Simulation summary

With r2SCAN molecular dynamics, we obtain for the recoil ejection of N from the surface of initially clean Cu(111) surface with N at a coverage of 13.7 × 10¹⁴ cm⁻² (6.271 eV N recoil perpendicular to and away from the surface, outermost site, 4 N–Cu surface bonds, cell area 0.66 nm², 0 K, one run) (remark: may be off, as the trajectory didn't conserve energy well) a local magnetic moment in the atomic spheres of the N at 93.74 fs of 1.91 μB.